Simulation summary

According to r²SCAN, CuF5K (space group P2_1) has a maximum local magnetic moment of 0.48 Bohr magnetons, a volume magnetization μ0M of 0.00 T and an E(lowest non-FM order) − E(FM) of -2 meV per magnetic atom.
According to HSE, ClTe2Tl5 (space group I4/mcm) has a calculated minimum direct band gap of 0.45 eV.
At the r2SCAN+rVV10 level, Y(OH)S·H2O (space group Pmm2) shows a volumetric mass density of 3.40 g cm⁻³, a decomposition energy ΔEd (compound minus competing phases) of 58 meV atom⁻¹ and an atomization energy per atom of 4.59 eV atom⁻¹.
According to r²SCAN, pre-perovskite PbTiO3 (space group I4/m) has an enthalpy of formation of -2.54 eV atom⁻¹. Experimentally, PbTiO3 (distorted CaTiO3 type, P4mm) has a formation enthalpy of -286.5 kcal/mol (298 K).